According to MS0, Li₆PO₅I in F4̄3m has a mean electron mass of 0.53 m_e.

According to PBEsol, Ba₃Y₄O₉ in R3 (+2.4% equibiaxial strain in (0001)) has a strain normal to the (0001) plane of -1.280 %.